First-principles data

* alpha-aluminium trifluoride, C_F: r2SCAN with HSE06 band edges (remark: an unsure finite-size correction; the host's gap may be too narrow) (5+/3+) defect level above the top of the valence band 2.53 eV, (5+/3+) defect level below the bottom of the conduction band 7.98 eV
* decomposition of RhCl2* to RhCl* + Cl* over Al/Rh-terminated RhAl(110) in the presence of coadsorbed CH (7.9 nm⁻²), periodic surface cell of 1.01 square nanometres: RPBE//rev-vdW-DF2 (remark: the surface itself rearranges; the barrier may be too high, as the path starts above the reactants' lowest state; the saddle has no imaginary mode on a rigid slab; the layer rearranges into a higher form than its reference, and a lower one may exist; the search may have missed a lower arrangement of the layer; the barrier may be too low, as DFT didn't follow the whole path) activation energy from the adsorbed reactant 1.36 eV, reverse activation energy relative to the separately adsorbed products 1.22 eV
* monoclinic zirconium(IV) oxide, (Al_Zr–Y_Zr) defect complex, charge -1, spin 1/2, about C1 symmetry, nucleus: Zr with 7 O at 2.03 to 2.33 Å, 3.72 Å from the atom with the most spin: DD-PBE0 on HSE06 geometries (remark: this charge is never the stable one; the isotropic part is numerically unsure by about 3 MHz; the isotropic part lacks core polarization) ⁹¹Zr isotropic hyperfine coupling constant 1.34 MHz
* gas-phase conversion of Ta(CH3)3Cl2 to Ta(CH3CH2O)(CH3)3Cl via protonolysis by CH3CH2OH with release of HCl: PBE0-D3(BJ)//ωB97X-D3(BJ) (remark: the same calculation in ωB97M-V missed its lab check on activation energies) ΔH‡(298 K) relative to separated reactants on the singlet surface 11.5 kJ/mol
* a-Ga2O3, reaction Ga-O + NH3 → Ga-NH2 + H-O of one molecule with one Ga-O bond, one bond selected for low ETS, r = 1.78 Å, CN(attacked Ga) = 4 O, CN(leaving O) = 2 Ga, θ(Ga–O–Ga) = 140°: rev-vdW-DF2 on r2SCAN+rVV10 geometries (remark: not checked against measurements; a learned potential made the glass; other bonds change too; the search is unsure in glasses with a metal) E(pre-reaction complex) − E(empty glass) − E(free molecule) 0.06 eV
* (101) surface of α-cristobalite SiO2 with 4.9 Q³ silanols per nm², reaction O-H* + SiH2Me2 → O-SiHMe2* + H2 (first ligand exchange), computational cell spanning 1.63 nm^2: transition-state theory on RPBE//r2SCAN+rVV10 (remark: r2SCAN+rVV10 missed its lab check on barriers) base-10 logarithm of the forward reaction rate (s⁻¹ per vacant site) for the gaseous reactant at 1 Torr and 100 °C -24.1, base-10 logarithm of the forward reaction rate (s⁻¹ per vacant site) for the gaseous reactant at 1 Torr and 200 °C -18.7, base-10 logarithm of the forward reaction rate (s⁻¹ per vacant site) for the gaseous reactant at 1 Torr and 300 °C -15.2, base-10 logarithm of the forward reaction rate (s⁻¹ per vacant site) for the gaseous reactant at 1 Torr and 400 °C -12.7
* gas-phase conversion of SiCl3OCH3 to SiCl2(OCH3)2 via protonolysis by CH3OH with release of HCl: CCSD(T)//ωB97X-D3(BJ) H(products) − H(reactants) at 298 K -30.4 kJ/mol
* amorphous ternary oxide containing indium and gallium in a mole ratio of 2 to 1, O atom (neighbours Ga at 2.03 Å (which has 6 O), Ga at 2.03 Å (5 O), In at 2.21 Å (6 O), In at 2.21 Å (6 O)), no defects, quench #2, broadening = 1 eV, energy calibrated to expt. ZnO peak: r2SCAN with a full core hole (remark: not checked against measurements; a learned potential made the glass) O K-edge XANES peak height (absolute cross section, peak 1 of 3) 1.14 Mb, oxygen K-edge photoabsorption cross section at peak 2 of 3 0.95 Mb, O K-edge absorption cross section at the 3rd of 3 peaks 0.77 Mb